We ran PBEsol on Y$_{6}$Ni$_{2}$LiCu$_{3}$Al$_{6}$ (P$\bar{6}$) and found that its ΔH$_{f}$ is -0.47 eV per atom.

We ran r2SCAN+D3(BJ)-ATM on an ordered In$_{0.2}$Al$_{0.8}$P(100) slab (I$\bar{4}$) (d$_{slab}$ = 8.8 Å) and found that its valence band maximum below the vacuum level is 5.80 eV.

We ran r2SCAN on a Ti atom occupying a Si lattice site in L12 Ni$_{3}$Si (substituted fraction x = 1/8) and found that its lattice constant a is 3.478 Å, its mean dopant-site bond length (CN = 12) is 2.494 Å and its relative change in volume per atom is 1.168 %.

We ran HSE06 on Nb4InC2Se (P-6m2) and found that its mean density of states in a window of roughly ±0.4 eV centred on E$_{F}$ is 0.335 states/eV per atom.

When neutral H in an interstitial position in V$_{3}$P (I$\bar{4}$) (relative to the pure elements, supercell of 32 atoms) is calculated with r2SCAN, the E$_{f}$ is -0.19 eV.

We ran PBEsol on Mg$_{4}$CuO$_{5}$ (I4/mmm) and found that its mean density of states in a window of roughly ±0.4 eV centred on E$_{F}$ is 0.173 states/eV per atom, its spin polarization P close to the Fermi level is -28.61 % and its maximum spin magnetic moment on a single atom is 0.490 μ_B.

When a Re atom occupying a Ga lattice site in InGaZnO$_{4}$ (R3m) (substituted fraction x = 1/4) is calculated with optB88-vdW (remark: doubtful: differences from other cells or methods may come from unequal k-meshes, smearings or other settings), the maximum spin magnetic moment on a single atom is 2.721 μ_B.

When the (110) surface of Rh5NiAl4 (P4/mmm) (8.4 Å film) is calculated with PBEsol, the work function is 4.87 eV.

We ran sX-LDA on an InAl$_{2}$P$_{2}$Sb(100) slab (I$\bar{4}$m2) (d$_{slab}$ = 4.1 Å) and found that its calculated energy gap is 1.70 eV.

When ordered AuBr$_{0.5}$I$_{0.5}$ (P4$_{2}$cm) is calculated with r2SCAN+D3(BJ), the lattice constant a is 4.242 Å, the c is 13.29 Å, the mass density is 8.345 g/cm^3, the mean nearest-neighbour distance is 2.524 Å and the mean layer spacing is 6.644 Å.

We ran LDA on a Re atom occupying a W lattice site in W$_{2}$B (I4/mcm) (substituted fraction x = 1/16) (remark: doubtful: it includes the strain energy of another functional's geometry) and found that its ΔE$_{sub}$ is 0.13 eV.

We ran r2SCAN on a S atom occupying a Se lattice site (site 1 of 3) in Hg$_{4}$Zn$_{2}$Se$_{3}$Te$_{3}$ (Pm) (substituted fraction x = 1/6) and found that its lattice constant a is 7.587 Å, its unit-cell parameter b is 4.367 Å, its c is 10.76 Å, its mean dopant-site bond length (CN = 4) is 2.531 Å and its relative change in volume per atom is -0.999 %.